Relaxed structures from a DFT study of vanadium (V, which isn't a vacancy) on Al's site in InAl3P4 (P-43m)

They can include metastable forms and reference structures, such as a clean host or a free molecule. Learned potentials proposed many of the starting structures, and made any amorphous part.

A periodic cell (Al17In6P24V, charge +2), relaxed in r2SCAN:
48
Lattice="-5.5794 -5.5794 5.5794 -5.5794 5.5794 5.5794 -5.5794 0 -11.1589" pbc="T T T"
P -7.005 1.517 -7.086
P -9.721 4.14 -7.014
Al -8.345 -2.74 -5.607
In -11.13 0.002 -5.589
In -5.514 -0.002 -5.58
Al -8.395 2.839 -5.551
P -9.743 -4.057 -4.066
P -12.598 -1.502 -4.062
P -7.022 -1.437 -4.145
P -9.704 1.456 -4.128
V -11.164 -2.781 -2.786
Al -8.336 0.029 -2.831
Al -2.789 -0.01 -2.791
Al -11.161 2.795 -2.79
Al -5.58 2.789 -2.774
Al -13.986 0.029 -2.749
P -7.016 -4.119 -1.464
P -9.722 -1.505 -1.515
P -4.116 -1.464 -1.464
P -7.035 1.445 -1.454
P -9.695 4.109 -1.463
P -12.62 1.459 -1.45
Al -8.336 -2.829 0.018
In -11.189 0.005 0.008
In -5.576 -0.017 -0.013
In -0.066 -0.003 -0.004
Al -8.356 2.779 0.004
P -7.038 -1.454 1.444
P -9.686 1.43 1.439
P -9.702 -4.11 1.463
P -12.618 -1.448 1.466
P -4.145 1.458 1.464
P -7.04 4.118 1.461
Al -2.812 -0.013 2.744
Al -5.584 -2.792 2.772
Al -13.929 -0.011 2.837
Al -8.371 -0.023 2.79
Al -11.137 2.785 2.77
Al -5.604 2.783 2.808
P -7.041 -4.11 4.119
P -9.702 -1.458 4.133
P -4.124 -1.454 4.115
P -7.053 1.428 4.142
Al -8.404 -2.829 5.564
In -11.162 -0.016 5.586
Al -8.384 2.777 5.576
P -9.708 1.445 7.035
P -7.045 4.112 7.041

A periodic cell (Al17In6P24V, atomic moments summing to 1.8 μB), relaxed in r2SCAN:
48
Lattice="-5.5794 -5.5794 5.5794 -5.5794 5.5794 5.5794 -5.5794 0 -11.1589" pbc="T T T"
P -9.709 -1.464 -7.026
P -7.063 1.451 -7.028
Al -8.353 -2.789 -5.585
In -11.164 -0.01 -5.571
In -5.567 0.005 -5.595
Al -8.39 2.793 -5.571
P -9.684 -4.126 -4.124
P -7.025 -1.445 -4.135
P -9.71 1.451 -4.119
V -11.164 -2.787 -2.787
Al -8.352 0.011 -2.797
Al -2.792 0.001 -2.788
Al -11.16 2.792 -2.79
P -7.02 -4.13 -1.455
P -9.674 -1.457 -1.458
P -4.123 -1.461 -1.459
P -12.612 1.453 -1.46
P -7.03 1.463 -1.458
P -9.694 4.123 -1.466
Al -8.347 -2.794 0.004
In -11.155 -0.008 -0.012
In -5.586 -0.008 -0.009
In -0.011 0.005 0.012
Al -8.369 2.791 -0.001
P -9.695 -4.122 1.448
P -12.608 -1.462 1.446
P -9.701 1.45 1.449
P -7.031 -1.453 1.462
P -1.465 -1.453 1.465
P -4.145 1.448 1.456
P -7.038 4.125 1.459
Al -11.153 -2.792 2.782
Al -5.587 -2.792 2.798
Al -13.93 -0.005 2.787
Al -8.37 0 2.789
Al -2.811 -0.005 2.791
Al -11.156 2.79 2.78
Al -5.59 2.789 2.798
P -7.045 -4.123 4.132
P -9.704 -1.455 4.117
P -7.041 1.449 4.133
P -4.139 4.131 4.132
Al -8.394 -2.798 5.578
In -11.153 -0.008 5.582
Al -8.372 2.791 5.584
P -7.069 -1.454 7.036
P -9.712 1.462 7.038
Al -8.389 0.011 8.377

A periodic cell (Al17In6P24V, charge -2, atomic moments summing to 2.7 μB), relaxed in r2SCAN:
48
Lattice="-5.5794 -5.5794 5.5794 -5.5794 5.5794 5.5794 -5.5794 0 -11.1589" pbc="T T T"
P -7.037 -1.426 -9.692
Al -8.387 0.024 -8.336
P -9.691 -1.474 -7.017
P -7.107 1.466 -7
In -11.123 -5.538 -5.551
Al -8.332 -2.833 -5.59
In -5.614 0.039 -5.61
Al -8.409 2.746 -5.568
P -9.638 -4.105 -4.153
P -7.019 -1.466 -4.131
P -9.733 1.422 -4.101
V -11.164 -2.802 -2.784
Al -5.581 -2.789 -2.79
Al -8.372 -0.032 -2.774
Al -2.793 0.004 -2.789
Al -11.162 2.779 -2.79
P -12.587 1.421 -1.476
P -7.036 1.47 -1.466
P -9.704 4.148 -1.469
P -7.024 -4.122 -1.441
P -9.635 -1.483 -1.427
P -4.125 -1.451 -1.449
Al -8.349 -2.767 0.02
In -11.122 -0.056 -0.03
In -5.598 0.005 -0.001
Al -8.381 2.808 -0.016
P -12.63 -1.469 1.435
P -9.704 1.47 1.448
P -4.141 1.458 1.442
P -9.697 -4.127 1.451
P -7.015 -1.445 1.497
P -7.036 4.133 1.451
Al -11.171 -2.783 2.757
Al -5.573 -2.785 2.822
Al -13.938 0.026 2.756
Al -8.369 0.026 2.791
Al -5.583 2.792 2.793
P -7.046 -4.128 4.13
P -9.724 -1.447 4.082
P -7.035 1.469 4.135
P -4.141 4.114 4.129
Al -8.393 -2.767 5.56
In -5.612 -0.057 5.607
In -11.144 0.003 5.574
Al -8.36 2.807 5.599
P -7.101 -1.482 7.002
P -9.708 1.466 7.045
Al -8.367 -0.032 8.351

A periodic cell (Al17In6P24V, charge -1, atomic moments summing to 2.3 μB), relaxed in r2SCAN with forces of up to 0.11 eV/Å left:
48
Lattice="-5.5794 -5.5794 5.5794 -5.5794 5.5794 5.5794 -5.5794 0 -11.1589" pbc="T T T"
P -9.718 -1.479 -7.001
P -7.123 1.449 -7.021
Al -8.327 -2.809 -5.58
In -5.591 0.03 -5.626
Al -8.415 2.769 -5.576
In -11.145 -5.549 -5.538
In -11.191 -0.039 -5.536
P -9.624 -4.126 -4.134
P -7.003 -1.445 -4.138
P -9.723 1.439 -4.103
V -11.163 -2.818 -2.785
Al -8.341 0.001 -2.789
Al -2.791 0.009 -2.789
Al -11.164 2.792 -2.789
P -7.009 -4.131 -1.457
P -9.63 -1.46 -1.473
P -4.119 -1.454 -1.455
P -12.6 1.438 -1.473
P -7.02 1.479 -1.466
P -9.689 4.138 -1.475
Al -8.338 -2.774 -0.011
In -11.125 -0.039 -0.046
In -5.594 -0.002 -0.008
Al -8.373 2.799 -0.011
P -9.685 -4.124 1.43
P -12.603 -1.475 1.42
P -9.701 1.453 1.443
P -7.026 -1.451 1.474
P -1.472 -1.438 1.471
P -4.153 1.447 1.458
P -7.041 4.129 1.455
Al -11.148 -2.79 2.757
Al -5.597 -2.792 2.823
Al -13.908 -0.004 2.758
Al -8.369 0.011 2.791
Al -2.835 -0.007 2.821
Al -11.148 2.791 2.779
Al -5.594 2.791 2.8
P -9.713 -1.454 4.103
P -7.038 1.453 4.139
P -4.156 4.131 4.136
P -7.058 -4.124 4.153
Al -8.404 -2.773 5.593
In -11.147 -0.003 5.582
Al -8.368 2.797 5.593
P -9.725 1.477 7.046
P -7.106 -1.458 7.05
Al -8.4 0.001 8.366

A periodic cell (Al17In6P24V, charge +1, atomic moments summing to 1 μB), relaxed in r2SCAN:
48
Lattice="-5.5794 -5.5794 5.5794 -5.5794 5.5794 5.5794 -5.5794 0 -11.1589" pbc="T T T"
P -7.066 1.499 -7.072
P -9.727 4.147 -7.008
Al -8.344 -2.763 -5.599
In -11.151 -0.022 -5.561
In -5.538 0.022 -5.608
Al -8.399 2.816 -5.558
P -7.015 -1.429 -4.153
P -9.681 -4.076 -4.08
P -12.652 -1.494 -4.072
P -9.713 1.454 -4.122
V -11.163 -2.786 -2.784
Al -8.339 0.026 -2.82
Al -2.79 -0.007 -2.79
Al -11.162 2.797 -2.79
P -7.011 -4.124 -1.461
P -9.668 -1.494 -1.506
P -4.118 -1.466 -1.464
P -12.611 1.456 -1.456
P -7.028 1.456 -1.46
P -9.691 4.12 -1.468
Al -8.336 -2.812 0.01
In -11.169 -0.019 -0.02
In -5.581 -0.014 -0.014
In -0.04 0.02 0.023
Al -8.361 2.784 -0.003
P -9.691 1.43 1.433
P -9.695 -4.117 1.453
P -12.61 -1.459 1.452
P -7.033 -1.453 1.453
P -1.469 -1.455 1.466
P -4.151 1.454 1.462
P -7.04 4.117 1.463
Al -11.153 -2.792 2.791
Al -5.59 -2.793 2.787
Al -13.921 -0.008 2.809
Al -8.37 -0.016 2.79
Al -2.822 -0.009 2.771
Al -11.144 2.786 2.764
Al -5.599 2.784 2.815
P -7.046 -4.117 4.128
P -9.705 -1.457 4.125
P -4.132 -1.463 4.127
P -7.05 1.428 4.149
Al -8.404 -2.813 5.572
In -11.157 -0.013 5.587
Al -8.379 2.782 5.584
P -9.714 1.454 7.04
Al -8.402 0.024 8.399

A periodic cell (Al35In12P48V, charge +2), relaxed in r2SCAN:
96
Lattice="5.5794 11.1589 5.5794 5.5794 5.5794 -11.1589 -5.5794 11.1589 -5.5794" pbc="T T T"
P 1.437 18.252 -15.224
Al 2.816 16.718 -13.903
P 4.113 12.605 -12.609
P 1.45 15.275 -12.614
P 4.12 23.771 -12.612
Al 2.796 13.95 -11.145
In 0.04 16.738 -11.141
Al 2.818 19.493 -11.132
P 1.458 12.611 -9.699
P 7.039 12.631 -9.691
P -1.46 15.296 -9.721
P 4.127 15.292 -9.706
P 1.458 18.206 -9.686
P 4.125 20.867 -9.712
P 4.164 9.646 -9.643
V 5.583 8.365 -8.363
Al 0.003 13.967 -8.364
Al 5.584 13.974 -8.367
Al 2.801 16.738 -8.359
Al 5.58 19.522 -8.37
Al 2.792 22.304 -8.364
Al 5.579 25.091 -8.369
Al 2.771 11.185 -8.329
Al 0.003 19.534 -8.348
P 4.147 7.089 -7.084
P 7.005 9.653 -7.088
P 1.447 9.708 -7.035
P -1.471 12.623 -7.036
P 4.124 12.635 -7.045
P 1.455 15.293 -7.029
P 7.038 15.294 -7.029
P 4.114 18.213 -7.034
P 1.456 20.866 -7.028
P 7.034 20.866 -7.023
P 4.113 23.78 -7.042
Al -2.792 8.371 -5.571
Al 2.767 8.416 -5.552
In 0.001 11.184 -5.57
In 5.541 11.185 -5.569
Al 8.363 13.947 -5.59
Al -2.765 14.001 -5.603
Al 2.791 13.965 -5.572
In 5.568 16.747 -5.592
In 11.117 16.745 -5.59
In 0.011 16.766 -5.581
Al 2.783 19.535 -5.569
Al 8.343 19.494 -5.601
In 5.566 22.325 -5.58
P 1.457 7.036 -4.137
P -1.456 9.714 -4.124
P 4.135 9.703 -4.117
P 1.47 12.621 -4.123
P 7.05 12.601 -4.132
P -1.441 15.287 -4.121
P 4.132 15.293 -4.127
P 9.709 15.276 -4.124
P 1.461 18.202 -4.107
P 7.026 18.207 -4.116
P 4.121 20.872 -4.121
Al 2.795 5.593 -2.795
Al 0.008 8.377 -2.783
Al 2.793 11.167 -2.783
Al 5.578 13.948 -2.802
Al 0.023 13.955 -2.789
Al 2.792 16.736 -2.786
Al 8.346 16.718 -2.833
Al -2.763 16.763 -2.828
Al -0.002 19.538 -2.787
Al 5.559 19.536 -2.786
Al 2.781 22.32 -2.793
P 1.449 4.129 -1.463
P 4.115 7.044 -1.457
P 1.461 9.708 -1.454
P -1.446 12.627 -1.463
P 4.129 12.621 -1.462
P 1.46 15.287 -1.452
P 7.039 15.293 -1.463
P 4.113 18.206 -1.458
P 1.453 20.883 -1.43
In 0.04 5.608 -0.008
Al 2.8 8.384 0.002
In 0.015 11.164 0.01
In 5.58 11.167 0
Al 8.363 13.949 -0.008
Al 2.797 13.952 -0.006
In 0.011 16.742 -0.001
In 5.566 16.743 -0.013
P 4.128 9.714 1.46
P 1.465 12.628 1.455
P 7.04 12.622 1.457
P 4.125 15.289 1.45
P 1.464 18.197 1.463
Al 2.782 11.159 2.782
Al 5.581 13.956 2.769
Al 2.787 16.726 2.787
P 4.122 12.633 4.108

A periodic cell (Al35In12P48V, atomic moments summing to 1.8 μB), relaxed in r2SCAN:
96
Lattice="5.5794 11.1589 5.5794 5.5794 5.5794 -11.1589 -5.5794 11.1589 -5.5794" pbc="T T T"
Al 0 13.951 -13.947
P 4.118 12.61 -12.613
P 1.452 15.285 -12.607
In 5.581 5.595 -11.152
In -0.004 11.166 -11.159
In 5.581 11.154 -11.152
Al 2.788 13.946 -11.158
In -0.007 16.752 -11.164
Al 2.801 19.53 -11.155
P 4.113 9.695 -9.7
P 1.454 12.619 -9.699
P -1.458 15.286 -9.706
P 4.129 15.282 -9.71
P 1.463 18.195 -9.705
P 7.041 18.191 -9.695
P 4.131 20.862 -9.703
P 7.04 23.775 -9.694
V 5.584 8.359 -8.365
Al -2.789 11.157 -8.367
Al 2.78 11.155 -8.372
Al 5.581 13.946 -8.373
Al 0.002 13.958 -8.375
Al 2.79 16.731 -8.375
Al 0.003 19.526 -8.374
Al 5.58 19.526 -8.37
Al 2.789 22.31 -8.371
Al 8.367 22.308 -8.364
P 4.091 7.036 -7.042
P 1.449 9.703 -7.034
P 7.055 9.703 -7.038
P -1.456 12.626 -7.048
P 4.117 12.614 -7.047
P 1.459 15.282 -7.033
P 7.031 15.28 -7.032
P 4.115 18.196 -7.045
P 9.693 18.199 -7.037
P 1.453 20.86 -7.034
P 7.024 20.86 -7.034
P 4.115 23.778 -7.042
Al 2.787 2.791 -5.579
In -0.006 5.585 -5.58
Al -2.79 8.371 -5.573
Al 2.778 8.37 -5.572
In -0.002 11.167 -5.584
In 5.58 11.157 -5.59
Al 2.793 13.943 -5.581
Al 8.37 13.947 -5.579
Al -2.78 13.955 -5.586
In 0.007 16.746 -5.583
In 5.574 16.743 -5.583
Al 2.79 19.528 -5.58
Al 8.357 19.53 -5.581
P 1.451 7.036 -4.117
P -1.443 9.7 -4.126
P 4.127 9.701 -4.13
P -4.091 12.613 -4.118
P 1.461 12.613 -4.123
P 7.038 12.612 -4.123
P -1.442 15.283 -4.13
P 4.124 15.281 -4.13
P 9.705 15.286 -4.127
P 1.463 18.198 -4.118
P 7.033 18.194 -4.122
P 4.123 20.863 -4.126
Al -0.001 2.789 -2.787
Al 2.788 5.578 -2.792
Al 0 8.364 -2.783
Al -2.777 11.144 -2.786
Al 2.792 11.151 -2.793
Al 0.007 13.947 -2.789
Al 5.572 13.941 -2.794
Al -2.774 16.737 -2.793
Al 2.791 16.732 -2.79
Al 8.353 16.723 -2.79
Al 0.005 19.535 -2.789
Al 5.576 19.528 -2.791
P 1.455 4.124 -1.456
P 4.121 7.038 -1.463
P 1.457 9.7 -1.456
P -1.455 12.617 -1.46
P 4.114 12.616 -1.46
P 1.456 15.283 -1.452
P 7.02 15.273 -1.454
P -1.453 18.203 -1.462
P 4.114 18.201 -1.461
P 1.457 20.866 -1.449
Al 2.79 8.366 -0.001
In 0.007 11.163 -0.002
In 5.58 11.166 -0.001
Al 2.788 13.947 0.004
In 0.002 16.745 0.001
P 1.464 7.032 1.461
P 4.127 9.702 1.451
P 7.039 12.617 1.462
P 4.124 15.282 1.455
Al 2.792 11.15 2.792

A periodic cell (Al35In12P48V, charge -1, atomic moments summing to 2.3 μB), relaxed in r2SCAN:
96
Lattice="5.5794 11.1589 5.5794 5.5794 5.5794 -11.1589 -5.5794 11.1589 -5.5794" pbc="T T T"
In 0.032 16.779 -16.7
Al 0.001 13.964 -13.946
P 4.115 12.612 -12.618
P 1.454 15.297 -12.613
In 0.002 11.169 -11.167
Al 2.782 13.955 -11.168
In -0.029 16.78 -11.193
In 5.579 22.326 -11.151
In 5.551 11.143 -11.144
Al 2.826 19.532 -11.147
P 3.991 9.74 -9.761
P 1.437 12.642 -9.708
P 7.04 12.589 -9.694
P -1.46 15.291 -9.712
P 4.13 15.277 -9.709
P 1.465 18.192 -9.713
P 4.144 20.864 -9.683
V 5.569 8.483 -8.421
Al 2.745 11.164 -8.381
Al 5.581 13.932 -8.373
Al -0.014 13.961 -8.379
Al 2.783 16.728 -8.38
Al 0.002 19.518 -8.385
Al 5.579 19.523 -8.373
Al 2.792 22.317 -8.368
Al 8.364 22.312 -8.371
Al 2.785 5.586 -8.348
P 4.106 7.054 -7.068
P -1.451 12.612 -7.052
P 7.01 20.862 -7.059
P 1.442 9.695 -7.031
P 7.128 9.696 -7.002
P 4.123 12.595 -7.046
P 1.461 15.273 -7.037
P 7.033 15.273 -7.035
P 4.113 18.19 -7.047
P 9.697 18.192 -7.024
P 1.45 20.861 -7.042
P 4.117 23.785 -7.039
Al 2.783 2.79 -5.573
In -0.001 5.578 -5.577
Al 2.79 8.336 -5.594
Al -2.783 8.368 -5.579
In 5.615 11.134 -5.609
In -0.009 11.154 -5.582
Al -2.777 13.916 -5.565
Al 2.795 13.927 -5.587
Al 8.38 13.956 -5.569
In 0.01 16.738 -5.584
In 5.57 16.733 -5.586
Al 2.788 19.527 -5.586
Al 8.323 19.528 -5.597
P 1.458 7.019 -4.11
P -1.436 9.681 -4.122
P 4.133 9.694 -4.147
P -4.073 12.613 -4.089
P 1.461 12.601 -4.125
P 7.039 12.613 -4.125
P -1.435 15.28 -4.128
P 4.12 15.271 -4.131
P 9.706 15.299 -4.121
P 1.465 18.194 -4.123
P 7.017 18.185 -4.125
P 4.125 20.863 -4.137
Al -0.003 2.784 -2.774
Al 2.783 5.556 -2.779
Al 0.007 8.35 -2.787
Al 2.798 11.135 -2.803
Al -2.771 11.151 -2.801
Al 0.008 13.94 -2.79
Al 5.578 13.937 -2.792
Al -2.757 16.727 -2.766
Al 2.79 16.726 -2.791
Al 0.018 19.537 -2.784
Al 5.575 19.526 -2.793
Al 2.79 22.307 -2.789
P 4.125 7.029 -1.463
P 1.468 9.687 -1.453
P -1.439 12.608 -1.455
P 4.116 12.606 -1.463
P 7.019 15.27 -1.455
P -1.439 18.216 -1.453
P 4.119 18.187 -1.461
P 1.452 4.11 -1.431
P 1.454 15.282 -1.448
P 1.456 20.868 -1.444
Al 2.79 8.345 0.008
In 0.015 11.154 -0.002
In 5.578 11.159 0
Al 2.792 13.944 0.003
P 4.128 9.694 1.454
P 1.468 12.607 1.463
P 7.032 12.611 1.464
P 4.125 15.277 1.459
P 1.459 18.203 1.46
Al 2.801 11.148 2.8

A periodic cell (Al35In12P48V, charge +1, atomic moments summing to 1 μB), relaxed in r2SCAN:
96
Lattice="5.5794 11.1589 5.5794 5.5794 5.5794 -11.1589 -5.5794 11.1589 -5.5794" pbc="T T T"
P 1.489 18.239 -15.237
Al 2.814 16.722 -13.921
P 4.115 12.601 -12.6
P 1.45 15.284 -12.612
In -0.012 11.171 -11.16
In 0.014 16.764 -11.169
In 5.558 5.61 -11.144
Al 2.789 13.951 -11.149
Al 2.814 19.513 -11.14
P 4.111 9.661 -9.656
P 1.451 12.621 -9.699
P 7.042 12.623 -9.695
P -1.459 15.305 -9.726
P 4.128 15.289 -9.708
P 1.458 18.203 -9.697
P 4.133 20.868 -9.706
P 7.043 23.779 -9.692
V 5.584 8.365 -8.369
Al -2.793 11.167 -8.368
Al 0.001 13.972 -8.375
Al 5.582 13.961 -8.37
Al 2.796 16.738 -8.368
Al 5.58 19.527 -8.369
Al 2.791 22.308 -8.37
Al 8.364 22.307 -8.365
Al 5.578 25.103 -8.368
Al 2.769 11.177 -8.349
P 4.093 7.079 -7.083
P 7.056 9.663 -7.079
P 1.441 9.711 -7.034
P -1.46 12.631 -7.044
P 4.122 12.626 -7.045
P 1.456 15.294 -7.034
P 7.035 15.288 -7.032
P 4.113 18.208 -7.039
P 1.454 20.867 -7.032
P 7.025 20.865 -7.027
P 4.11 23.782 -7.043
Al -2.79 8.375 -5.569
Al 2.767 8.396 -5.564
In -0.002 11.181 -5.574
In 5.56 11.157 -5.597
Al 8.368 13.949 -5.587
Al -2.767 13.983 -5.595
Al 2.789 13.958 -5.579
In 5.568 16.745 -5.591
In 0.012 16.764 -5.581
Al 2.786 19.537 -5.574
Al 8.347 19.513 -5.592
P 1.451 7.034 -4.128
P -1.447 9.706 -4.12
P 4.131 9.703 -4.128
P 1.468 12.62 -4.122
P 7.042 12.598 -4.14
P -1.437 15.291 -4.126
P 4.126 15.288 -4.13
P 9.707 15.283 -4.125
P 1.464 18.207 -4.109
P 7.023 18.2 -4.122
P 4.12 20.873 -4.122
Al 0 2.796 -2.798
Al 2.789 5.588 -2.794
Al 0.006 8.366 -2.779
Al 5.581 8.374 -2.782
Al 2.792 11.157 -2.789
Al 5.574 13.941 -2.804
Al 0.017 13.954 -2.789
Al 2.791 16.736 -2.788
Al 8.344 16.72 -2.815
Al -2.763 16.756 -2.81
Al 0.006 19.545 -2.78
Al 5.565 19.534 -2.789
P 1.45 4.13 -1.456
P 4.118 7.043 -1.462
P 1.46 9.703 -1.453
P -1.444 12.624 -1.458
P 4.121 12.618 -1.464
P 1.459 15.288 -1.451
P 7.024 15.282 -1.463
P -1.451 18.203 -1.456
P 4.111 18.206 -1.458
P 1.455 20.892 -1.426
In 0.021 5.582 0.015
Al 2.799 8.377 0.003
In 0.013 11.165 0.005
In 5.579 11.169 -0.002
Al 2.794 13.95 -0.002
Al 8.361 13.953 -0.007
In 0.009 16.748 0.002
In 5.565 16.743 -0.009
P 4.131 9.712 1.46
P 1.464 12.623 1.46
P 7.037 12.623 1.458
P 4.123 15.286 1.454
Al 2.787 11.157 2.788
P 4.119 12.629 4.116

A periodic cell (Al17In6P24V, charge +2), relaxed in HSE06:
48
Lattice="-5.5794 -5.5794 5.5794 -5.5794 5.5794 5.5794 -5.5794 0 -11.1589" pbc="T T T"
P -7.002 1.529 -7.103
P -9.717 4.137 -7.014
Al -8.358 -2.735 -5.605
In -11.132 -0.003 -5.581
In -5.521 0.005 -5.58
Al -8.382 2.846 -5.553
P -7.028 -1.44 -4.146
P -9.703 1.463 -4.139
P -9.748 -4.044 -4.047
P -12.598 -1.517 -4.048
V -11.164 -2.776 -2.784
Al -8.342 0.032 -2.842
Al -2.79 -0.012 -2.789
Al -11.159 2.793 -2.791
Al -5.582 2.784 -2.766
Al -13.978 0.03 -2.737
P -7.019 -4.113 -1.471
P -9.724 -1.517 -1.53
P -4.118 -1.466 -1.46
P -7.04 1.437 -1.452
P -9.702 4.112 -1.457
P -12.619 1.468 -1.442
Al -8.342 -2.837 0.018
In -11.19 -0.002 0
In -5.572 -0.014 -0.008
In -0.059 0.005 -0.003
Al -8.36 2.776 0.002
P -7.038 -1.458 1.44
P -9.69 1.422 1.433
P -9.704 -4.113 1.469
P -12.613 -1.445 1.474
P -4.144 1.466 1.471
P -7.043 4.117 1.458
Al -2.806 -0.011 2.735
Al -5.578 -2.794 2.766
Al -13.934 -0.01 2.843
Al -8.37 -0.024 2.788
Al -11.134 2.786 2.765
Al -5.61 2.785 2.812
P -7.036 -4.11 4.111
P -9.7 -1.458 4.137
P -4.127 -1.445 4.111
P -7.052 1.421 4.147
Al -8.399 -2.837 5.562
In -11.166 -0.013 5.582
Al -8.38 2.776 5.579
P -9.701 1.437 7.032
P -7.036 4.113 7.037

A periodic cell (Al17In6P24V, charge +1, net moment 1 μB), relaxed in HSE06:
48
Lattice="-5.5794 -5.5794 5.5794 -5.5794 5.5794 5.5794 -5.5794 0 -11.1589" pbc="T T T"
P -7.067 1.505 -7.08
P -9.728 4.146 -7.004
Al -8.351 -2.759 -5.597
In -11.154 -0.028 -5.555
In -5.543 0.029 -5.608
Al -8.391 2.82 -5.559
P -7.016 -1.43 -4.155
P -9.68 -4.071 -4.073
P -12.655 -1.501 -4.064
P -9.713 1.457 -4.129
V -11.162 -2.785 -2.784
Al -13.98 0.024 -2.753
Al -8.341 0.027 -2.827
Al -2.79 -0.01 -2.79
Al -11.161 2.793 -2.789
Al -5.575 2.786 -2.787
P -7.01 -4.122 -1.466
P -9.664 -1.501 -1.514
P -4.121 -1.465 -1.46
P -12.612 1.46 -1.45
P -7.031 1.452 -1.46
P -9.699 4.121 -1.462
Al -8.338 -2.818 0.009
In -11.167 -0.026 -0.028
In -5.581 -0.012 -0.008
In -0.037 0.029 0.025
Al -8.364 2.781 -0.004
P -9.698 1.425 1.428
P -9.695 -4.118 1.457
P -12.608 -1.454 1.456
P -7.037 -1.457 1.453
P -1.461 -1.458 1.462
P -4.151 1.457 1.466
P -7.039 4.116 1.457
Al -5.588 -2.793 2.786
Al -13.925 -0.008 2.814
Al -8.37 -0.012 2.789
Al -2.816 -0.01 2.765
Al -11.141 2.788 2.763
Al -5.601 2.787 2.815
P -7.046 -4.116 4.124
P -9.703 -1.459 4.124
P -4.133 -1.456 4.125
P -7.043 1.426 4.152
Al -8.402 -2.817 5.573
In -11.156 -0.012 5.584
Al -8.376 2.782 5.584
P -9.71 1.452 7.04

A periodic cell (Al17In6P24V, net moment 2 μB), relaxed in HSE06:
48
Lattice="-5.5794 -5.5794 5.5794 -5.5794 5.5794 5.5794 -5.5794 0 -11.1589" pbc="T T T"
P -7.072 1.451 -7.035
In -11.159 -5.572 -5.569
Al -8.355 -2.787 -5.585
In -5.581 0.007 -5.593
Al -8.386 2.788 -5.571
P -9.673 -4.126 -4.122
P -7.023 -1.454 -4.125
P -9.716 1.454 -4.121
V -11.161 -2.786 -2.786
Al -8.352 0.016 -2.801
Al -2.788 -0.002 -2.792
Al -11.163 2.792 -2.789
P -7.03 -4.126 -1.456
P -9.661 -1.454 -1.461
P -4.121 -1.455 -1.454
P -12.609 1.454 -1.455
P -7.022 1.46 -1.46
P -9.703 4.125 -1.457
Al -8.354 -2.794 0.008
In -11.148 -0.011 -0.015
In -5.583 -0.006 0
Al -8.367 2.787 -0.007
P -12.609 -1.459 1.444
P -9.702 1.453 1.448
P -9.699 -4.13 1.45
P -7.037 -1.454 1.465
P -1.46 -1.453 1.456
P -4.131 1.453 1.456
P -7.036 4.122 1.452
Al -11.155 -2.79 2.776
Al -5.591 -2.791 2.801
Al -13.934 -0.009 2.79
Al -8.372 0.003 2.791
Al -2.809 -0.012 2.791
Al -11.152 2.787 2.789
Al -5.586 2.788 2.791
P -7.044 -4.128 4.132
P -9.708 -1.458 4.113
P -4.135 -1.463 4.135
P -7.039 1.454 4.13
P -4.134 4.125 4.128
Al -8.386 -2.791 5.574
In -11.156 -0.004 5.577
In -5.592 -0.011 5.59
Al -8.374 2.787 5.586
P -7.075 -1.452 7.041
P -9.719 1.462 7.041
Al -8.389 0.015 8.378

A periodic cell (Al17In6P24V, charge -1, net moment 3 μB), relaxed in HSE06:
48
Lattice="-5.5794 -5.5794 5.5794 -5.5794 5.5794 5.5794 -5.5794 0 -11.1589" pbc="T T T"
P -7.044 -1.439 -9.687
P -9.725 -1.482 -7.001
P -7.153 1.431 -6.999
Al -8.323 -2.806 -5.586
In -5.599 0.026 -5.615
Al -8.421 2.776 -5.569
In -11.141 -5.552 -5.545
In -11.194 -0.036 -5.537
P -9.601 -4.139 -4.153
P -7.008 -1.447 -4.127
P -9.724 1.441 -4.104
V -11.166 -2.854 -2.78
Al -8.345 0.007 -2.781
Al -2.791 0.004 -2.79
Al -11.16 2.789 -2.79
P -7.02 -4.126 -1.459
P -9.629 -1.454 -1.472
P -4.125 -1.452 -1.451
P -12.596 1.444 -1.475
P -7.012 1.48 -1.466
P -9.696 4.141 -1.471
In -11.123 -0.036 -0.05
Al -8.347 -2.768 -0.009
In -5.591 0.002 0.001
Al -8.372 2.799 -0.015
P -9.687 -4.127 1.434
P -12.595 -1.477 1.421
P -9.707 1.457 1.437
P -7.037 4.129 1.449
P -7.033 -1.45 1.477
P -4.145 1.456 1.46
Al -11.143 -2.787 2.76
Al -5.599 -2.789 2.818
Al -13.906 -0.011 2.756
Al -8.372 0.02 2.789
Al -2.84 -0.015 2.82
Al -11.149 2.789 2.782
Al -5.595 2.79 2.798
P -7.054 -4.127 4.144
P -9.706 -1.452 4.104
P -7.038 1.457 4.141
P -4.154 4.132 4.127
Al -8.391 -2.769 5.591
In -11.147 0.002 5.576
Al -8.369 2.8 5.596
P -7.104 -1.454 7.048
P -9.725 1.477 7.047
Al -8.391 0.004 8.36

A periodic cell (Al17In6P24V, charge -2, net moment 4 μB), relaxed in HSE06:
48
Lattice="-5.5794 -5.5794 5.5794 -5.5794 5.5794 5.5794 -5.5794 0 -11.1589" pbc="T T T"
P -7.034 -1.432 -9.689
Al -8.385 0.017 -8.331
P -9.696 -1.479 -7.017
P -7.112 1.453 -6.999
Al -8.34 -2.835 -5.582
In -5.619 0.033 -5.608
Al -8.401 2.746 -5.573
In -11.118 -5.546 -5.549
In -11.185 -0.056 -5.549
P -9.637 -4.114 -4.151
P -7.023 -1.467 -4.122
P -9.726 1.428 -4.103
V -11.167 -2.793 -2.782
Al -5.584 -2.789 -2.786
Al -8.373 -0.027 -2.767
Al -2.791 0.001 -2.789
Al -11.159 2.776 -2.789
P -12.596 1.429 -1.48
P -7.03 1.477 -1.468
P -9.706 4.149 -1.468
P -7.029 -4.124 -1.444
P -9.622 -1.474 -1.419
P -4.128 -1.45 -1.445
Al -8.35 -2.766 0.02
In -11.127 -0.052 -0.04
In -5.599 0.009 0.003
Al -8.388 2.802 -0.017
P -9.695 -4.135 1.447
P -12.62 -1.471 1.434
P -9.716 1.465 1.448
P -4.134 1.459 1.447
P -7.037 4.13 1.441
P -7.015 -1.446 1.5
Al -13.94 0.021 2.749
Al -11.164 -2.786 2.752
Al -5.579 -2.788 2.826
Al -8.369 0.031 2.791
Al -5.582 2.795 2.787
P -7.046 -4.135 4.135
P -9.726 -1.446 4.08
P -7.024 1.468 4.133
P -4.138 4.114 4.125
Al -8.392 -2.764 5.56
In -11.141 0.009 5.575
Al -8.354 2.806 5.595
P -7.113 -1.469 6.992
P -9.708 1.477 7.046
Al -8.369 -0.028 8.344
